Simulation summary

Task: estimate the r2SCAN meta-GGA result for KBaHg₆ in No. 187.
Answer: V/N 30 Å³/atom

Task: estimate the r2SCAN+U result for SrLaCoMnO6 in Cm.
Answer: b-axis hole effective mass 0.58 m_e, hole effective mass along c 0.74 m_e and effective mass of holes normal to the (100) plane 47 m_e

Q: What does r2SCAN meta-GGA give for BaPtZnIn₂ in No. 129?
A: The absorptive part of the interband relative permittivity at 0.5 eV is 62, the absorptive part of the interband relative permittivity at 0.75 eV is 36, the absorptive part of the interband relative permittivity at 1 eV is 29, the absorptive part of the interband relative permittivity at 1.25 eV is 24, the absorptive part of the interband relative permittivity at 1.5 eV is 25 and the absorptive part of the interband relative permittivity at 2 eV is 16.

Task: estimate the r2SCAN meta-GGA result for BaAg(CO₃)₂ in No. 15.
Answer: electron band mass 4.20 m_e

Q: What does r2SCAN+rVV10 give for Rb₂CuScCl₆ in No. 225?
A: The mean Bader atomic volume of rubidium is 26.8 Å^3, the mean Bader atomic volume of copper is 11.8 Å^3, the mean Bader atomic volume of scandium is 9.6 Å^3 and the mean Bader atomic volume of chlorine is 28.6 Å^3.

Q: What does r2SCAN+rVV10 give for the 119Sn Mössbauer spectrum of SnI₄ in No. 215?
A: The Sn isomer shift relative to CaSnO₃ or SnO₂ is 1.55 mm/s and the quadrupolar splitting for Sn is 0.00 mm/s.

Task: estimate the r2SCAN+rVV10 result for Ba₅Te₄I in No. 71.
Answer: n(I 5p) per atom summed over filled states 5.7 and barycentre of the filled part of the I 5p band referenced to the Fermi energy -5.63 eV

Q: What does r2SCAN meta-GGA give for ScHfZr in No. 107?
A: The V/N is 23 Å³/atom.

Task: estimate the r2SCAN shifted to the HSE06 gap result for Mo2O3(PO4)2 in Pnma.
Answer: refractive index along the a axis at 589 nm 2.10, b-axis refractive index at 589 nm 2.16 and refractive index at 589 nm for light polarized along c 2.17

Q: What does r2SCAN+rVV10 give for Cs2PdI2Cl2 in Pmm2?
A: The n(Cs 5p) per atom summed over filled states is 6.0, the occupied Cs 5p band center relative to the valence band maximum is -7.16 eV, the n(Pd 4d) per atom summed over filled states is 9.0, the occupied Pd 4d band center relative to the valence band maximum is -1.55 eV, the n(I 5p) per atom summed over filled states is 5.4 and the occupied I 5p band center relative to the valence band maximum is -1.34 eV.

Task: estimate the HSE06 hybrid DFT result for Na₄LiPa₃S₈ in No. 166.
Answer: calculated spin-resolved band gap (one channel) 3.39 eV

Task: estimate the r2SCAN meta-GGA result for ScPd₇Si₂ in No. 139.
Answer: ħω_p 4.04 eV, r.m.s. Fermi speed 6.04 ×10⁵ m/s, product of resistivity and mean free path 19.6 ×10⁻¹⁶ Ω m², lowest plasma frequency ω_p 3.76 eV, ħω_p (max) 4.17 eV and ρλ product along the best axis 18.6 ×10⁻¹⁶ Ω m²

Task: estimate the r2SCAN meta-GGA result for YSc₃Zn₂ in No. 26.
Answer: Y 4d PDOS at E_F (states/eV/Y atom) 0.63, Sc 3d PDOS at E_F (states/eV/Sc atom) 0.51 and Zn 3d PDOS at E_F (states/eV/Zn atom) 0.013

Q: What does r2SCAN+SOC give for ZnBeTe₂ in No. 122?
A: The spin-orbit split-off energy is 0.90 eV, the spin-splitting energy ΔE (VB) is 0.00 meV and the magnitude of the conduction-band spin splitting is 2 meV.

Task: estimate the r2SCAN+rVV10 result for Ca8Sb5As in I-4.
Answer: ħω_p 1.92 eV, r.m.s. Fermi speed 2.44 ×10⁵ m/s, product of resistivity and mean free path 37.1 ×10⁻¹⁶ Ω m², lowest plasma frequency ω_p 1.85 eV, ħω_p (max) 1.96 eV and ρλ product along the best axis 35.0 ×10⁻¹⁶ Ω m²

Task: estimate the r2SCAN+rVV10 result for C₁₁H₁₁ClNO₅Re in No. 7.
Answer: ΔH_f -0.4 eV/atom